DFT-r2SCAN gives monoclinic HfZr₂N₃ (Cm) a unit-cell parameter a of 12.23 Å, a lattice parameter b of 3.172 Å and a cell length c of 7.754 Å.
DFT-PBE predicts that substitutional Cd on the Cu site in chalcopyrite CuGaTe₂ (1-in-8 doping, with +1.6% equibiaxial strain parallel to (001)) has a unit-cell parameter a of 6.193 Å, a cell length c of 12.21 Å, a mean distance between the dopant and its 4 nearest neighbours of 2.836 Å and a change in cell volume per atom of 2.162 %.
DFT-PBEsol predicts that cubic Ru₃Pt (Pm3̄m) has a unit-cell parameter a of 3.798 Å.
r²SCAN+D3(BJ) gives substitutional I on the Se site (next to 2 Mo and 1 W) in orthorhombic ordered W₀.₅Mo₀.₅Se₂ (Pmma) (sublattice concentration 1/16) a unit-cell parameter a of 13.16 Å, a lattice parameter b of 3.315 Å, a cell length c of 5.739 Å, a mean distance between the dopant and its 3 nearest neighbours of 2.785 Å and a change in cell volume per atom of 1.714 %.